PBE0-D3(BJ) gives the gas-phase reaction [LaPh3]2 → 2 LaPh3 (remark: not checked against measurements) a ΔH_diss at 298 K of 253.5 kJ/mol and an entropy of reaction, ΔS_rxn (T = 298 K, P = 1 bar) of 253 J/(mol K).

r2SCAN+rVV10 predicts that aminated monoclinic HfO2(001), with 3.8 bridging NH2 and 3.8 bridging OH per nm², after replacing 3.8 NH2 per nm² by Br (cell area 1.05 nm²) (remark: the starting surface has a lower form) has a mean QTAIM (Bader) atomic charge of added Br bonded to 1 Hf of -0.66 e and an average Br–Hf distance for added Br with 1 bonded Hf neighbours of 2.607 Å.

ωB97M-V//r2SCAN+rVV10 gives the reaction O-H* + AlH3(NEtMe2) → O-AlH2(NEtMe2)* + H2 (first ligand exchange) on hydroxylated α-Al2O3(0001), with 15.3 bridging OH per nm² (1.37 nm² cell) (remark: not checked against measurements) an adsorption energy prior to reaction, negative for binding of -1.16 eV, an overall reaction energy, from separated reactants to separated products of -1.32 eV, an overall reaction energy at the best site found, separated reactants to separated products of -1.85 eV, a reaction energy excluding product desorption (separated reactants to adsorbed products) of -1.43 eV and a desorption energy E_des (gaseous product) of 0.11 eV.

r2SCAN+rVV10//rev-vdW-DF2 predicts that Ti(C2H4)Br3 adsorbed on an aluminum-terminated γ-TiAl(110) slab (remark: the same calculation in rev-vdW-DF2 missed its lab check; the slab's lower magnetic state isn't used) has an energy of formation from Ti(s), HBr(g), CH4(g) and H2(g) of -4.18 eV.

r2SCAN+rVV10 gives the band of the bend of OH bonded to Si (one mode per cell) at the reacting site after the step O-H* + SiPh(OMe)3 → O-SiPh(OMe)2* + MeOH on OH-terminated amorphous SiO2 (4.1 OH nm⁻²) (simulation cell of 1.5 nm²) (remark: such values missed their lab check in r2SCAN+rVV10; one small patch, and a learned potential made the glass; the product may have lower forms) an ω_harm of 1082 1/cm.

r²SCAN predicts that the Au(Si)–H(i) pair in Si (charge 0, Cs symmetry, local vibrational mode: the 2nd highest of 2, mainly a stretch of Si-H) (remark: the ground state's spin is unsure; less sure, as it changed much in a smaller cell) has a fractional contribution of the defect's hydrogen atom to the kinetic energy of the mode of 0.95, a kinetic energy fraction of the mode localized on a Si neighbor at 1.69 Å from the defect H of 0.05 and an angle of the mode eigenvector to a ⟨100⟩ axis at the defect's hydrogen atom of 25 deg.

B3LYP-D4/C-PCM with 12 explicit outer waters gives [TiO(C2H2O3)(OH)2]²⁻ dissolved in water (trigonal bipyramidal, singlet, ligand bound by 1 alcohol O and 1 carboxyl O; ligand, in any protonation state: glycolate) a mean bond length from Ti to the ligand's alcohol O of 1.978 Å, a Ti–O(ligand carboxyl) bond distance (mean) of 2.161 Å, an average Ti–O distance to the oxo ligands of 1.694 Å, an average Ti–OH bond length of 1.920 Å, a number of H-bonds donated to outer-shell waters of 1 and a number of hydrogen bonds donated to the solute by outer-shell water molecules of 10.

ωB97X-D3(BJ) gives gaseous PO(OH) (name: hydroxooxophosphorus) a zero-point vibrational energy of 0.491 eV.

r²SCAN predicts that InPd3 (Pm-3m) has a lattice parameter a of 3.999 Å.

ωB97M-V//ωB97X-D3(BJ) gives the gas-phase dissociative electron attachment e⁻ + SiMe2(tBu) → SiMe(tBu) + CH3⁻ (remark: not checked against measurements) a 0 K thermochemical limit for the reaction of 2.58 eV.

r²SCAN predicts that an O atom (bonded to 2 In, 1 Ga and 1 Zn; 2.38 Å from the defect) at an O vacancy (charge +2; the missing O was bonded to 2 In and 1 Ga; nearest metals In at 2.1 Å, In at 2.5 Å, Ga at 2.6 Å, Ga at 3.2 Å and Zn at 3.6 Å) in reduced-density amorphous InGaZnO4 (ρ = 5.53 g cm⁻³) (remark: such values missed their lab check; a learned potential made the glass; includes a lasting rearrangement of the glass) has an oxygen-17 quadrupolar coupling C_Q of -0.78 MHz and an electric-field-gradient (EFG) asymmetry η of 0.57.

harmonic transition-state theory on rev-vdW-DF2 predicts that cleavage of fluorine from surface-bound Al(C2H5)F2, with Al(C2H5)F and F both staying adsorbed, on RuAl(100) terminated by aluminum (remark: this method missed its lab check on barriers) has a log10 of the rate constant of the forward reaction in s⁻¹ at 200 °C of 2.0, a log10 of the rate constant of the forward reaction in s⁻¹ at 300 °C of 3.9, a log10 of the rate constant of the forward reaction in s⁻¹ at 400 °C of 5.3, a log10 of the reverse reaction rate per site in s⁻¹ at unit coverages and 300 °C of 10.3 and a log10 γ at 300 °C, γ = reaction probability per gas-surface collision of 0.0.

CCSD(T)//PBE0-D3(BJ) gives the gas-phase reaction Al(N(CH3)2)2(CH3O) → AlH(N(CH3)2)2 + HCHO (remark: the same calculation in ωB97M-V missed its lab check on main-group barriers) a one-step enthalpy of activation, 298 K of 211.6 kJ/mol.

ωB97M-V without VV10//ωB97X-D3(BJ) gives gaseous TaClBr (name: bromochlorotantalum) (remark: a ground state's spin is unsure) a magnitude of the dipole moment of 0.04 D.

r2SCAN+SOC + Boltzmann transport with a constant mean free path gives NiYGe (Pnma) (relaxed using the r2SCAN functional, b the shortest axis and c the longest) (remark: the same calculation in r2SCAN missed its lab check) an apparent carrier density 1/(e·abs(⟨R_H⟩)) at 295 K of 2.53 ×10²² cm⁻³ and a μ_H/λ at 295 K (mean free path λ in nm) of 1.52 cm²/Vs.

PBE0-D3(BJ) on r2SCAN+rVV10 geometries gives the reaction Si-N + CH3OH → Si-OCH3 + H-N of one molecule with one Si-N bond in hydrogenated amorphous silicon nitride (SiN:H) with 20% H (modelled as Si44N62H26) (at one 1.79 Å bond picked for a low transition state, with the attacked Si bonded to 1 H and 3 N, and the leaving N to 1 H and 2 Si at angles of 119° and 126° to the bond) (remark: barely checked against measurements; the glass is a bond-switching model; probably about 0.2 eV too low, to judge by coupled cluster on molecules; includes a lasting rearrangement of the glass) a ΔE‡ (relative to the separated gas molecule and glass) of 0.07 eV.

ωB97M-V//ωB97X-D3(BJ) gives the gas-phase dissociative ionization e⁻ + AlF3(thf) → AlF2(thf)⁺ + F + 2 e⁻ (thf: tetrahydrofuran) (remark: not checked against measurements) a 0 K thermochemical limit for the reaction of 12.84 eV.

rev-vdW-DF2 gives AlCl3I* → AlCl2I* + Cl* on Al/Sc-terminated Al3Sc(111) (remark: this method puts whole depositions too far uphill) a reaction energy relative to isolated adsorbed species, without coadsorbate interactions of -0.77 eV.

HSE06 on r2SCAN geometries gives an O atom (bonded to 2 In and 1 Ga; 2.71 Å from the defect) at interstitial H (charge -1; as H on metal; nearest metals In at 1.8 Å, In at 2.0 Å, Ga at 2.8 Å, In at 3.0 Å and In at 3.6 Å) in a-In-Ga-O (cation ratio In:Ga = 1:2) (remark: such values missed their lab check; a learned potential made the glass; usually not the lowest form at this charge; includes a lasting rearrangement of the glass) an oxygen-17 quadrupolar coupling C_Q of 4.28 MHz.

HSE06 ΔSCF on r2SCAN+rVV10 geometries gives a surface Zr atom (bonded to 6 O, and to N of the adsorbate; 1.5 Å below the adsorbate-free surface's top heavy atom; one of 2 alike) beside the adsorbed product of the step O-Zr(C5H5)(NMe2)2* + O3 → O-Zr(NMe2)2(C5H5O3)* (earlier: ZrCp(NMe2)3 binds at O-H and loses NMe2 as HNMe2) on hydroxylated monoclinic ZrO2(-111), with 4.5 bridging OH per nm² (coverage 0.75 per nm²) (remark: its lab check passed, but had no case like this; the product may have lower forms; less sure for a transition metal in a compound) a binding energy offset of the zirconium 3d5/2 photoemission peak from the substrate's own peak of -0.08 eV.

r²SCAN predicts that the fcc Rh(111) junction with an Si areal density of 12.4 × 10¹⁸ m⁻² between the two Rh leads (stack order from bottom to top, close-packed directions parallel, twin-related electrodes) (remark: an idealized interface; a lower structure may exist) has an average Bader charge of Si atoms in the interlayer of 1.18 e and a shortest Si–Rh interatomic distance of 2.29 Å.

ωB97X-D3(BJ) gives the reactant complex of the gas-phase ligand exchange ScBr3 + Si2H6 → ScHBr2 + SiH3SiH2Br (singlet) a r_Sc–Br (bond cleaved in the reaction) of 2.44 Å, a MBO of the Sc–Br bond that breaks in the reaction of 1.01, a r_Si–H (bond cleaved in the reaction) of 1.51 Å, a MBO of the Si–H bond that breaks in the reaction of 0.79, a scandium–hydrogen distance for the bond that the reaction forms of 2.26 Å and a Sc-H MBO (bond formed on reaction) of 0.16.

DD-PBE0 predicts that N_O in amorphous In-Ga-Zn-O (In:Ga:Zn = 3:1:2) (where the removed O had bonds to Ga (1.88 Å), Zn (1.98 Å) and In (2.11 and 2.27 Å)) (remark: a learned potential made the glass; not checked against measurements, and a related check on crystals missed; one site in one model; may include the glass's own relaxation) has a (+1/-1) thermodynamic transition level below the conduction band edge of 1.25 eV and a (+1/-1) thermodynamic transition level above the valence band edge of 1.69 eV.

r2SCAN+rVV10 gives a bilayer of MoSSe (S-Mo-Se from the bottom) on WSe2 in AbA AcA stacking (stacking notation starts at the bottom, capitals mark anions, common in-plane lattice imposed on the layers) (remark: not checked against measurements) a total energy minus that of the AbA BaB stacking sequence of 72.73 meV per unit cell, an interlayer distance between facing atomic planes of 3.746 Å and a Δφ (electrostatic potential in vacuum, above minus below) of 666.9 mV.

RPBE//rev-vdW-DF2 gives the conversion of adsorbed CH3N(CH2)CH3 and adsorbed oxygen into adsorbed CH3N(CH)CH3 and adsorbed OH on W(110) (remark: not checked against measurements) a reaction energy relative to isolated adsorbed species, without coadsorbate interactions of 0.82 eV.

PBEsol ΔSCF on r2SCAN+rVV10 geometries gives a C atom (in C2H6N; bonded to 3 H and N; one of 2 alike) of the adsorbed product of the step SiMe3* → SiMe2* + Me* (earlier: SiMe3(NMe2) dissociates at its bond to NMe2) on Mo(110) (clean surface) (adsorbed at a surface density of 0.89 × 10¹⁴ per cm²) (remark: its lab check passed, but had no case like this; the product may have lower forms) a C 1s BE (vs. E_F, one-point calibration to experiment) of 285.34 eV.

r2SCAN+rVV10//rev-vdW-DF2 gives solid Ga2(C4H10N2O2)(iPr)4 (C4H10N2O2 has SMILES CN([O-])CCN(C)[O-]) (P-1 molecular crystal with 2 formula units in the primitive unit cell) (remark: the same calculation in rev-vdW-DF2 missed its lab check on differences between like compounds) a static sublimation energy without vibrational contributions of 139.2 kJ/mol and a latent heat of sublimation at 298 K, estimated by subtracting 2RT from the static energy of 134.3 kJ/mol.

optB88-vdW//rev-vdW-DF2 predicts that the elementary step CH2N(C)CHC* → CH2NC* + CHC* on Ni-terminated δ-phase Ni2Si(100) (b < a < c setting) (remark: the same calculation in rev-vdW-DF2 missed its lab check) has an E_TS − E_IS, with the adsorbed reactant as initial state of 0.70 eV.

rev-vdW-DF2 gives CH3Cl on Al/Ni-terminated NiAl(110) (remark: this method missed its lab check) an E_ad (negative = bound) of -0.32 eV and a formation energy relative to CH4(g), HCl(g) and H2(g) of 0.52 eV.

r2SCAN+rVV10 with PBEsol's Born charges and ε∞ predicts that rutile TiO2 with 1 Ga for Ti and 1 P for Ti in 8 formula units (lowest arrangement found, stress-free, space group Cm, the ideal rutile cell's axes a ≤ b, single domain at 0 K and fixed strain) (remark: this method missed its lab check; functionals give different space groups; the cell is polar, so this may be a frozen ferroelectric's response; undoped rutile TiO2 comes out much too soft) has a b-axis large-signal dielectric constant κ for a ±1 MV/cm field swing of 85.5, a b-axis induced polarization at E = 1 MV/cm (stiffer bias polarity) of 7.47 μC cm⁻², a stored energy density at 1 MV/cm along the b axis for the stiffer field polarity of 3.51 J/cm³, an induced dipole moment per unit volume at 1 MV/cm along the dielectrically softer sense of b of 7.49 μC cm⁻² and a stored energy density at 1 MV/cm along the b axis for the softer field polarity of 3.49 J/cm³.

r2SCAN+rVV10 gives the etch step (*Ge)SiCl3 + *Ge-Cl → *Ge-*Ge + SiCl4(g), where the two that stay were already bonded before the step (SiCl4 leaving, with a neighbour's Cl; once the site has reacted with 2 HCl) on (100)-oriented Si0.5Ge0.5 with a 2×1 surface whose dimer atoms each carry one Cl (initial d(Si-Cl) = 2.03, 2.03, 2.04 Å and d(Si-Ge) = 2.43 Å at the reacting Si, 2.43 Å bond broken, cell area 1.22 nm²) (remark: includes the strain of a crowded layer; one random arrangement of the alloy) a Δμ_z per cell (TS − initial surface, z pointing out of the surface) of 0.22 e Å, a q_Hirshfeld(reacting Si, TS) of 0.33 e and a q_Hirshfeld(reacting Cl, TS) of 0.00 e.

r2SCAN+rVV10 gives ytterbium-doped Hf0.5Zr0.5O2, monoclinic P21/c polymorph, 12.5% cation-site substitution, 3.12% of O sites vacant as compensation (relaxed lattice parameters and positions (zero stress), one Hf14Zr14Yb4O62 SQS, no configurational averaging) a density ρ of 8.029 g/cm3 and an ω_eff of the polar phonons of 344 1/cm.